Calculated properties

r²SCAN predicts that MgPtP in Pmc2₁, no. 26 has a resistivity × MFP, worst axis of 81.2 ×10⁻¹⁶ Ω m². r²SCAN gives Ga5Al in I4/mcm a volume of 18.3 Å³/atom. r2SCAN+rVV10 gives Cs2AgSe6 in P-1 a number of 5p electrons per cesium atom in filled states of 6.0, a centre of gravity of the occupied Cs 5p states with respect to the Fermi energy of -8.64 eV, a number of 4d electrons per silver atom in filled states of 9.7, a centre of gravity of the occupied Ag 4d states with respect to the Fermi energy of -4.30 eV, a number of 4p electrons per selenium atom in filled states of 4.4 and a centre of gravity of the occupied Se 4p states with respect to the Fermi energy of -2.98 eV. r²SCAN predicts that NbV₃Mo₄ in P4/mmm, no. 123 has a lightness (L*) of 82, an a* of -2, a yellowness (b*) of 3 and a C* value in CIELAB color space of 4. r2SCAN+rVV10 gives La₂ZnP in Cmcm, no. 63 a volume of 28.0 Å³/atom. r²SCAN gives Sc₂Ru₃Si₅ in Ibam, no. 72 a calculated band gap of 0.00 eV. HSE gives Sr₂RhTiO₆ in Fm3̄m, no. 225 a maximum magnitude of the atomic-sphere moment μ(Rh) of 0.48 μB. r²SCAN gives V₄Rh₄Ir₅ in I4/m, no. 87 an E_form of -0.45 eV/atom. r²SCAN predicts that ScHfIn₂ in P4/mmm, no. 123 has a Sc-site V_zz of 1.25 ×10²¹ V/m², an asymmetry parameter of the electric field gradient at Sc of 0.00, a Sc NQCC (absolute value) of 6.65 MHz, a highest-frequency Sc NQR line of 1.42 MHz, a Hf-site V_zz of 15.1 ×10²¹ V/m² and an asymmetry parameter of the electric field gradient at Hf of 0.00. r2SCAN+rVV10 predicts that the 151Eu Mössbauer spectrum of NaEu₄S₅ in I4/m, no. 87 has a chemical isomer shift of europium with respect to EuF₃ of -8.5 mm/s, a europium nuclear quadrupole coupling e²Qq of -1.20 mm/s, a Eu-site V_zz of -0.96 ×10²¹ V/m² and an asymmetry parameter of the electric field gradient at Eu of 0.09. r²SCAN predicts that Pd₇Ag₃ in C2/m, no. 12 has a density of states at the Fermi level of 0.91 per eV per atom. r²SCAN predicts that LaTiIr₂Al in I4̄m2, no. 119 has a La-site V_zz of 7.63 ×10²¹ V/m², an asymmetry parameter of the electric field gradient at La of 0.00, a La NQCC (absolute value) of 38.0 MHz, a highest-frequency La NQR line of 8.15 MHz, a Ti-site V_zz of 1.73 ×10²¹ V/m² and an asymmetry parameter of the electric field gradient at Ti of 0.00. r²SCAN gives ZrAu₄Zn₃ in R3̄m, no. 166 an ε″ (interband, 3 eV) of 12 and an ε″ (interband, 5 eV) of 6.2. r²SCAN predicts that Sr₂MgIr₃Ga₄ in P4̄m2, no. 115 has a number of 5d electrons per iridium atom in filled states of 8.3, a centre of gravity of the occupied Ir 5d states with respect to the Fermi energy of -2.40 eV, a number of 4s electrons per gallium atom in filled states of 1.3, a centre of gravity of the occupied Ga 4s states with respect to the Fermi energy of -6.76 eV, a number of 4p electrons per gallium atom in filled states of 2.4 and a centre of gravity of the occupied Ga 4p states with respect to the Fermi energy of -2.97 eV. r²SCAN predicts that Sr2AuZnSn2 in P-6m2 has an E_form of -0.69 eV/atom. r²SCAN predicts that RhSBr in F-43m has a mean atoms-in-molecules (AIM) basin volume for Rh of 15.0 Å3, a mean atoms-in-molecules (AIM) basin volume for S of 24.5 Å3 and a mean atoms-in-molecules (AIM) basin volume for Br of 28.9 Å3. r²SCAN gives Pt₃Sn₂Bi in Cmcm, no. 63 an elastic stiffness C11 of 172 GPa, an elastic stiffness C12 of 120 GPa, an elastic stiffness C13 of 89.2 GPa, an elastic stiffness C22 of 172 GPa, an elastic stiffness C23 of 90.7 GPa and an elastic stiffness C33 of 255 GPa. r2SCAN+U+rVV10 predicts that ordered Cs₁.₅Rb₀.₅CoCl₄ in P3̄m1, no. 164 has an E_form of -1.75 eV/atom. r²SCAN predicts that BaCu₂Zn₂As₃ in Cmcm, no. 63 has a minimum copper–arsenic bond distance d_min of 2.45 Å, a minimum zinc–arsenic bond distance d_min of 2.49 Å and a minimum barium–arsenic bond distance d_min of 3.31 Å. r²SCAN gives Sr₃MgSiN₄ in Pnna, no. 52 a mean atoms-in-molecules (AIM) basin volume for Sr of 18.1 Å3, a mean atoms-in-molecules (AIM) basin volume for Mg of 5.4 Å3, a mean atoms-in-molecules (AIM) basin volume for Si of 3.7 Å3 and a mean atoms-in-molecules (AIM) basin volume for N of 19.9 Å3. r2SCAN+rVV10 gives BaSn₂Te₄ in I422, no. 97 an unscreened intraband plasma energy of 3.16 eV, a lowest of the three principal unscreened plasma energies of 2.20 eV, an energy of the lowest plasmon mode of 1.29 eV, a width of the transparency window above the plasmon of 0.00 eV, a fraction of incident sunlight absorbed by an opaque specimen of 64 % and a visible light transmittance of a 10 nm film of 43 %. r2SCAN+rVV10 gives La₂Pd₂Bi in P4/mbm, no. 127 a density of states at the Fermi level of 0.71 per eV per atom. r2SCAN+rVV10 gives Sr₆Se₅ in C2/m, no. 12 an electron effective mass at 13° from [101̄] of 0.54 m_e, an electron effective mass at 13° from [101] of 0.56 m_e and an electron mass parallel to the b-axis of 0.59 m_e. r²SCAN predicts that VCoAl₂ in P4/mmm, no. 123 has a logarithmic volume derivative of the magnetic moment of 8.31 and a bulk modulus −V(∂P/∂V) of 159 GPa. r²SCAN gives Ca3Au4Ga4 in Immm a calculated E_g^SOC of 0.00 eV. r2SCAN+rVV10 predicts that Ba4PtSeBr2 in P2/m has a total spin moment (SOC included) of 1.44 μB per formula unit. r²SCAN gives Ba₃Mn₂S₇ in I4/mmm, no. 139 an E_form of -1.56 eV/atom. r²SCAN predicts that FePd2Pt in P4/mmm has a number of 3d electrons per iron atom in filled states of 6.3, a centre of gravity of the occupied Fe 3d states with respect to the Fermi energy of -4.14 eV, a number of 4d electrons per palladium atom in filled states of 9.3, a centre of gravity of the occupied Pd 4d states with respect to the Fermi energy of -3.15 eV, a number of 5d electrons per platinum atom in filled states of 9.1 and a centre of gravity of the occupied Pt 5d states with respect to the Fermi energy of -3.32 eV. r2SCAN+rVV10 predicts that BaSrSb in P4/nmm, no. 129 has a density of states at the Fermi level of 0.10 per eV per atom. r2SCAN+rVV10 predicts that BaAgS₂ in P4/mmm, no. 123 has an unscreened intraband plasma energy of 3.97 eV, a lowest of the three principal unscreened plasma energies of 0.37 eV, an energy of the lowest plasmon mode of 2.48 eV, a threshold photon energy ħω_ib for interband absorption of 0.46 eV, a width of the transparency window above the plasmon of 0.00 eV and a plasmonic figure of merit −ε′/ε″ at 633 nm of 0.42. r²SCAN gives HfNiRhPt in Pmmm, no. 47 an intensity reflection coefficient at 450 nm of 61 %, an intensity reflection coefficient at 550 nm of 55 %, an intensity reflection coefficient at 633 nm of 53 % and an intensity reflection coefficient at 650 nm of 53 %. HSE gives Gd2AlSiI2 in P3m1 a calculated band gap of 0.00 eV.